First-principles data

According to LAK on r2SCAN geometries, an O atom (neighbours Zn at 1.86 Å (which has 4 O), In at 2.17 Å (6 O), Ga at 2.21 Å (5 O), In at 2.21 Å (5 O); 2.59 Å from the defect) at an O vacancy (charge +1; the missing O was bonded to 2 In and 2 Zn; nearest metals In at 1.8 Å, In at 2.1 Å, Zn at 2.2 Å, Zn at 2.3 Å and Ga at 3.4 Å) in reduced-density amorphous InGaZnO4 (ρ = 5.24 g cm⁻³) (remark: not checked against measurements; a learned potential made the glass; this form is never the stable one in HSE06) has an isotropic ¹⁷O hyperfine coupling of -37.2 MHz, a principal ¹⁷O hyperfine value (smallest in size) of -29.0 MHz, a principal ¹⁷O hyperfine value (middle in size) of -29.2 MHz and a principal ¹⁷O hyperfine value (largest in size) of -53.3 MHz.